Q: What does LAK with a full core hole on r2SCAN geometries give for an O atom (neighbours Ga at 1.87 Å (which has 4 O), In at 2.04 Å (4 O), In at 2.20 Å (4 O); 2.53 Å from the defect) at an O vacancy (charge 0; the missing O was bonded to 3 In; nearest metals In at 1.8 Å, In at 2.0 Å, In at 2.0 Å, Ga at 3.2 Å and In at 3.6 Å) in amorphous In-Ga-O with In:Ga = 1:1 (broadening = 1 eV, energy calibrated to expt. ZnO peak) (remark: not checked against measurements; a learned potential made the glass)?
A: The peak cross-section of the O K-edge absorption (1st of 3 peaks) is 0.80 Mb, the peak cross-section of the O K-edge absorption (2nd of 3 peaks) is 0.82 Mb and the peak cross-section of the O K-edge absorption (3rd of 3 peaks) is 0.40 Mb.

Task: estimate the r2SCAN+rVV10+SOC result for substitutional S on the Sn site in a freestanding puckered SnS monolayer (remark: one charge is never the lowest in HSE06 (negative U); such values missed their lab check).
Answer: transition level above valence band (+2/+1) -0.08 eV, transition level below conduction band (+2/+1) 1.87 eV and transition level relative to the vacuum level (+2/+1) -5.04 eV

Q: What does r2SCAN give for Sr_Ge in diamond-cubic germanium?
A: The distance from the Sr atom to its nearest neighbour, Ge (charge 0) is 2.81 Å, the displacement of the Sr atom from the lattice site (charge 0) is 1.36 Å, the distance from the Sr atom to its nearest neighbour, Ge (charge -1) is 2.82 Å, the displacement of the Sr atom from the lattice site (charge -1) is 1.32 Å, the distance from the Sr atom to its nearest neighbour, Ge (charge -2) is 2.86 Å and the displacement of the Sr atom from the lattice site (charge -2) is 1.26 Å.

Task: estimate the HSE06 result for B_Zr in monoclinic zirconium dioxide (q = -1, B displaced from the lattice site on relaxation, similar to a vacancy–interstitial complex).
Answer: distance from B to O (the 6th to 7th nearest O among the neighbors of B and of its starting site) 3.33 Å and stretching force constant between B and O (the 6th to 7th nearest O among the neighbors of B and of its starting site) -0.7 eV/Å²

Q: What does r2SCAN give for an O atom (bonded to 1 In and 2 Ga; 2.46 Å from the defect) at an O vacancy holding one H (charge +1; as H on metal; the missing O was bonded to 3 In and 1 Ga; nearest metals In at 2.2 Å, Ga at 2.3 Å, In at 2.3 Å, In at 2.7 Å and Ga at 3.6 Å) in amorphous InGaZnO4 (remark: not checked against measurements; a learned potential made the glass; without the cell's charged background, about 0.2 eV higher per unit of positive charge; with the core hole its sign may differ)?
A: The initial-state O 1s binding-energy shift (relative to its element's mean in the defect-free film) is -0.13 eV and the initial-state O 1s binding-energy shift (relative to the same atom without the defect) is 0.11 eV.

Task: estimate the scalar-relativistic r2SCAN result for an isolated pair of neutral Y and In atoms (lowest electronic state found, positive if the In end is positive).
Answer: dipole moment (0.7 Å apart) -4.27 D, dipole moment (0.8 Å apart) -5.09 D, dipole moment (0.9 Å apart) -5.48 D, dipole moment (1 Å apart) -6.06 D, dipole moment (1.1 Å apart) -6.58 D and dipole moment (1.2 Å apart) -6.84 D

Task: estimate the CCSD(T)//ωB97X-D3(BJ) result for gas-phase Br⁺ formation via e⁻ + OsBr → Os + Br⁺ + 2e⁻ (remark: not checked against measurements; includes a large, rough spin-orbit shift).
Answer: thermochemical threshold energy at 0 K 14.51 eV

Task: estimate the HSE06 result for Ti_Hf in hafnon (hafnium silicate) (ground-state structure at each charge state q) (remark: the supercell may bias an open shell's anisotropy; not checked against measurements).
Answer: change in formation energy at a hydrostatic volume change of -1.5% (charge -1, Fermi level at the valence band top) -19 meV, change in formation energy at a hydrostatic volume change of +1.5% (charge -1, Fermi level at the valence band top) 7 meV, change in formation energy at -2% biaxial strain in the (001) plane (charge -1, Fermi level at the valence band top) -64 meV, change in formation energy at +2% biaxial strain in the (001) plane (charge -1, Fermi level at the valence band top) -23 meV, change in formation energy at -1% strain under uniaxial stress along [100] in the most favourable orientation (charge -1, Fermi level at the valence band top) -11 meV and change in formation energy at +1% strain under uniaxial stress along [100] in the most favourable orientation (charge -1, Fermi level at the valence band top) 0 meV

Task: estimate the r2SCAN+rVV10 result for an m-HfO2 (010) slab in vacuum (P21/c, 4 cation layers) (adsorbate-free) (remark: not checked against measurements; it may have no barrier to the lower form; only metastable).
Answer: surface energy (mean of both faces) 2.4 J/m², energy relative to the bulk monoclinic (P21/c) phase 1006.7 meV per cation, energy above the lowest structure found for this film 355 meV per cation and magnitude of the difference between its faces' vacuum levels 0.01 eV

Task: estimate the PBEsol ΔSCF on r2SCAN+rVV10 geometries result for a surface O atom (bonded to 3 Ti; 1.4 Å below the surface's top heavy atom; one of 6 alike) of clean anatase-TiO2(101) slab.
Answer: core-level O 1s binding energy (from the vacuum level, calibrated to one measured line) 535.76 eV and core-level O 1s binding-energy shift (relative to the substrate's own line) 0.09 eV

Task: estimate the r2SCAN ΔSCF on r2SCAN+rVV10 geometries result for a C atom (bonded to O and W, and to O of the surface) of intact adsorbed W(CO)6 on bare MgO(100) (coverage 0.71 per nm²) (remark: its lab check passed, but had no case like this; less sure, as electrons probably drifted into a level that the hole pulls down).
Answer: core-level C 1s binding energy (from the vacuum level of the adsorbate-free surface, calibrated to one measured line) 291.49 eV

Task: estimate the HSE06-D3(BJ)//r2SCAN+rVV10 with a ωB97M-V cluster correction result for the reaction H* + H* → H2(g) (recombinative desorption) at the two atoms of one dimer (Si-H and Si-H) on Si(001)-(2×1):H with one Ge atom at the nearest non-bonded equivalent top-layer site to the reaction site (lateral cell area of 2.36 nm²) (remark: r2SCAN+rVV10 missed its lab check on barriers).
Answer: activation barrier 2.86 eV and reverse barrier (from the adsorbed products) 0.64 eV